Computed values

MACE-MPA-0 (machine-learned potential) predicts that a neutral Y-on-In antisite (site 3 of 3) in Y2AuIn8 (Cmmm) (33-atom cell, from the pure elements) has an energy of formation of -0.40 eV.
HSE12s gives the (311) surface of Sc$_3$Ga (Pm-3m, No. 221) (d$_{slab}$ = 7.8 Å) a D(E) averaged from about 0.2 eV below to about 0.2 eV above E$_F$ of 1.015 states/eV per atom.